{"formula": "α-cristobalite SiO2(101) with 4.9 single silanols per nm²", "case": "reaction O-SiHCl2* + NH3 → O-SiCl2(NH2)* + H2 (co-reactant's ligand exchange; following O-H* + SiHCl3 → O-SiHCl2* + HCl; the grafted Si is bonded to one O of the surface), 1.63 nm² cell", "xc": "HSE06-D3(BJ)//r2SCAN+rVV10 with a CCSD(T) cluster correction", "remark": "r2SCAN+rVV10 missed its lab check on barriers", "ΔE‡ relative to the adsorbed reactants [eV]": 1.70, "energy of the transition state with respect to the infinitely separated reactants [eV]": 1.08, "reverse barrier height measured from the adsorbed product state [eV]": 1.87}
{"formula": "H/Ge(001)-(2×1), H-covered everywhere but the reaction site", "case": "reaction I* + H* → HI(g) (recombinative desorption) at facing atoms of two dimer rows (Ge-I and Ge-H), 2.56 nm² surface cell", "xc": "r2SCAN+rVV10", "remark": "this method missed its lab check on barriers; no saddle was found", "reaction barrier [eV]": 2.71}
{"formula": "β-Si3N4(0001) surface with 6.0 F atoms and 6.0 NH groups per nm²", "case": "etch step (*N)2(*NH)SiF + H2O(g) → (*N)(*NH)SiF(OH) + *NH (H2O breaking the Si-N back bond (to *N)), 1.50 nm² surface cell", "xc": "rev-vdW-DF2//r2SCAN+rVV10", "remark": "r2SCAN+rVV10 missed its lab check on barriers", "reaction barrier measured from the adsorbed initial state [eV]": 1.68, "ETS (relative to separated reactants) [eV]": 1.29, "reverse barrier [eV]": 0.47}
{"formula": "Si(111) with one F bonded to every outermost Si atom", "case": "etch step (*Si)3Si• + PF5(g) → (*Si)3SiF + PF4(g) (the dangling bond taking F from PF5), 1.15 nm² surface cell", "xc": "rev-vdW-DF2//r2SCAN+rVV10", "remark": "r2SCAN+rVV10 missed its lab check on barriers; semilocal DFT tends to lower or remove radicals' barriers", "reaction barrier with respect to the adsorbed reactant [eV]": 0.74, "activation energy of the reverse reaction, measured from the adsorbed products [eV]": 0.99, "highest overall barrier between any state and a later state, with the desorption step counted [eV]": 0.74}